When the (100) surface of Ta3Pd [Cmmm] (6.9 Å film) is calculated with HSE06 hybrid DFT, the E_vac − EF is 4.1 eV.
We ran r2SCAN meta-GGA on a (001)-oriented surface of tetragonal YNi4As2 [P42/mnm] (film 5.6 angstroms in thickness) and found that its E_vac − EF is 4.1 eV.
When a (110)-oriented surface of tetragonal TaRuAu [I4mm] (film 9.3 angstroms in thickness) is calculated with r2SCAN meta-GGA, the E_vac − EF is 4.9 eV.
When a two-dimensional (2D) nanosheet of rhombohedral Ti2Te2P [R-3m] (1-layer) is calculated with rev-vdW-DF2, the E_vac − EF is 5.1 eV.
We ran rev-vdW-DF2 on a (10-10)-oriented surface of hexagonal Pd6Ge2As [P-62m] (film 5.9 angstroms in thickness) and found that its E_vac − EF is 4.7 eV.
We ran vdW-DF3-opt1 on a (110)-cut slab of Ti2NbRu3 (roughly 9 Å in thickness, a {110} face of the cubic parent, outermost ruthenium substituted with iridium) and found that its E_vac − EF is 4.6 eV.
When a (101)-oriented surface of tetragonal YMn2Ga4 [I4/mmm] (film 8.0 angstroms in thickness) is calculated with HSEsol, the E_vac − EF is 4.5 eV.
We ran HSE06 hybrid DFT on a (110)-oriented surface of monoclinic Pd8Zn2Sb [C2/m] (film 11.6 angstroms in thickness) and found that its E_vac − EF is 4.5 eV.
When a (110)-oriented surface of orthorhombic Sc2Ag2Al [Cmmm] (film 4.2 angstroms in thickness) is calculated with vdW-DF3-opt1, the E_vac − EF is 3.7 eV.
When the (11-20) surface of Ir2Cu3Al3 [P3m1] (10.4 Å film) is calculated with HISS, the E_vac − EF is 4.7 eV.
When a (101)-oriented surface of tetragonal MoCo3Al2 [P4/mmm] (film 13.1 angstroms in thickness) is calculated with BLYP, the E_vac − EF is 3.5 eV.
We ran mBEEF on the (11-20) surface of CuGe [P63/mmc] (11.3 Å film) and found that its E_vac − EF is 4.8 eV.
When a two-dimensional (2D) nanosheet of hexagonal niobium disulfide [P-6m2] (3-layer slab) is calculated with rVV10, the E_vac − EF is 6.2 eV.
When a (100)-oriented surface of tetragonal Ta3Ni4 [I4/mmm] (film 4.7 angstroms in thickness) is calculated with HSE06 hybrid DFT, the E_vac − EF is 4.2 eV.
We ran HSE06 hybrid DFT on a (11-20)-oriented surface of hexagonal Zr2BTe [P63/mmc] (film 5.4 angstroms in thickness) and found that its E_vac − EF is 3.7 eV.
We ran HSE06 hybrid DFT on a (110)-oriented surface of tetragonal Mg2Sc2Cu [I4/mmm] (film 6.9 angstroms in thickness) and found that its E_vac − EF is 3.3 eV.
We ran EV93 on the (100) surface of Fe3Co [P4/nmm] (8.4 Å film) and found that its E_vac − EF is 3.4 eV.
We ran HSE06 hybrid DFT on a (110)-oriented surface of tetragonal PtCu4 [I4/mmm] (film 3.9 angstroms in thickness) and found that its E_vac − EF is 5.0 eV.
When the (110) surface of Cs2Pt2NiSe4 [Fmmm] (11.3 Å film) is calculated with HSE12s, the E_vac − EF is 4.1 eV.
When the (001) surface of Hf2N [Pnnm] (8.0 Å film) is calculated with r2SCAN meta-GGA, the E_vac − EF is 3.3 eV.
We ran r²SCAN+D3(BJ)+SOC on a (110)-oriented surface of cubic MgHfPtZn [F-43m] (film 9.1 angstroms in thickness) and found that its E_vac − EF is 4.2 eV.
When the (100) surface of ScGeSe [P4/nmm] (9.2 Å film) is calculated with HSE06 hybrid DFT, the E_vac − EF is 4.1 eV.
We ran HSE12s on a (010)-oriented surface of monoclinic Pd5Au [C2/m] (film 16.6 angstroms in thickness) and found that its E_vac − EF is 4.8 eV.
When a (100)-oriented surface of orthorhombic In5Ge [Cmmm] (film 10.6 angstroms in thickness) is calculated with HSE06 hybrid DFT, the E_vac − EF is 3.8 eV.
When a (010)-oriented surface of orthorhombic plutonium [Fddd] (film 9.7 angstroms in thickness) is calculated with r²SCAN+SOC, the E_vac − EF is 3.2 eV.
When a (001)-oriented surface of orthorhombic MgRhIn2 [Cmcm] (film 12.6 angstroms in thickness) is calculated with DFT (PBEsol), the E_vac − EF is 3.9 eV.
We ran r2SCAN meta-GGA on a (100)-oriented surface of tetragonal GeSiC [I-4m2] (film 8.3 angstroms in thickness) and found that its E_vac − EF is 4.6 eV.
We ran HSE12s on the (11-20) surface of Zr4GaSnC2 [P-6m2] (5.0 Å film) and found that its E_vac − EF is 3.3 eV.
We ran DFT-LDA on a (10-10)-cut slab of Nb6CN2 (ca. 9 Å thick, in the ordered crystal's own setting, outermost Nb sites occupied by Ta) and found that its E_vac − EF is 4.1 eV.
When a (001)-oriented surface of orthorhombic Ti3TaMo8 [Immm] (film 9.5 angstroms in thickness) is calculated with DFT (PBEsol), the E_vac − EF is 4.2 eV.
When a two-dimensional (2D) nanosheet of HfZrTi2Se8 is calculated with DFT (PBEsol), the E_vac − EF is 5.3 eV.
When a (100)-oriented surface of tetragonal YNi4Sb2 [P42/mnm] (film 3.7 angstroms in thickness) is calculated with HSE06 hybrid DFT, the E_vac − EF is 4.6 eV.